TiNiZnIn (space group F4̄3m, no. 216) by PET-OMat-S (machine-learned potential) => bulk modulus K 117 GPa
SrMoNiP₂ (space group I4̄m2, no. 119) by DFT-r2SCAN => bulk modulus K 87 GPa
Rb₂MnF₅ (space group P4/mmm, no. 123) by CHGNet 0.3.0 (machine-learned potential) (remark: not the ground state) => bulk modulus K 23 GPa
Zr₃N₂ (space group Immm, no. 71) by PET-OMAD-S (machine-learned potential) => bulk modulus K 179 GPa
MgCu₂SiSe₃Te (space group Cm, no. 8) by DFT-PBEsol => bulk modulus K 63 GPa
LaYAl2 (space group P4/mmm) by DFT-PBEsol => bulk modulus K 61 GPa
BaSrSn2N4 (space group I-4) by DFT-PBEsol => bulk modulus K 87 GPa
Co₂PdNi₂ (space group R3̄m, no. 166) by PET-OMat-S (machine-learned potential) => bulk modulus K 191 GPa
Hf₃MoRu₂ (space group P4/mmm, no. 123) by DFT-PBEsol => bulk modulus K 199 GPa
Hf₃Zr₆N (space group Cmc2₁, no. 36) by SevenNet-0 (machine-learned potential) => bulk modulus K 78 GPa
Sc₂Co₃Ga (space group P6₃/mmc, no. 194) by DFT-PBEsol (remark: doubtful: it relaxed to a cell whose proportions differ from the given one's by over 8%) => bulk modulus K 151 GPa
LuO₂ (space group C2/m, no. 12) by MACE-MPA-0+D3(BJ) (machine-learned potential) => bulk modulus K 177 GPa
HfCoAl (space group P-62m) by DFT-PBEsol => bulk modulus K 162 GPa
TaS₂ (space group R3̄m, no. 166) by r2SCAN+D3(BJ) => bulk modulus K 48 GPa
ordered In₀.₃₇₅Ga₀.₆₂₅P₀.₅As₀.₅ (space group Cm, no. 8) by MACE-MPA-0+D3(BJ) (machine-learned potential) => bulk modulus K 72 GPa
Sr₄Ir₂NiPtGa₈ (space group Cm, no. 8) by PET-OMat-S (machine-learned potential) => bulk modulus K 59 GPa